Calculations on one impact of a neutral 25 eV Kr atom on amorphous SiO2 bearing F, in a rearranged configuration (incidence normal to the surface, impact site 0.1 Å from the uppermost Si atom, passing 0.89 Å from F sitting 0.8 Å above the top and 0.10 Å from Si sitting 0.4 Å below the top, target at 0 K) with r²SCAN molecular dynamics (remark: one trajectory, not a mean; a learned potential made the glass) yield a greatest depth of the Kr (below the host's highest atom, negative above it) of -0.73 Å, a closest approach of the projectile to any F atom of 1.88 Å, a closest approach of the projectile to any O atom of 2.09 Å and a closest approach of the projectile to any Si atom of 1.89 Å. Calculations on one impact of a neutral 25 eV Kr atom on bare Cu(111) (incident along the normal, aimed at a point 0.1 Å from the highest Cu atom, on a line that passes 0.10 Å from Cu at the top and 1.36 Å from Cu 2.1 Å below the top, slab at 0 K) with r²SCAN molecular dynamics (remark: one trajectory, not a mean) yield a greatest depth of the Kr (below the host's highest atom, negative above it) of -1.14 Å, a closest approach of the projectile to any Cu atom of 1.56 Å and a greatest recoil energy of any of the slab's Cu atoms of 17.06 eV.